Ti2Co3Al [R-3m] | hybrid DFT (HSE06) (remark: without LO-TO splitting) | highest zone-center phonon: 525 cm-1
SrLi6F8 [R-3] | DFT (r2SCAN) | electron effective mass: 0.69 m_e